r2SCAN gives a near-interfacial (V_O + 2 H) defect in the a-Al2O3/bixbyite In2O3(001) heterostructure (0.0 Å into the bixbyite In2O3 from interface 1) (remark: one site in one model; the passivant doesn't stay bonded at the defect; a nearby site is lower; a lower state of another sort isn't counted; its depth differs with its charge; not checked against measurements) a binding energy (positive if bound) relative to 2 separate atoms of interstitial H 7.3 Å into the bixbyite In2O3 (Fermi level at the VBM of bixbyite In2O3) of -1.42 eV.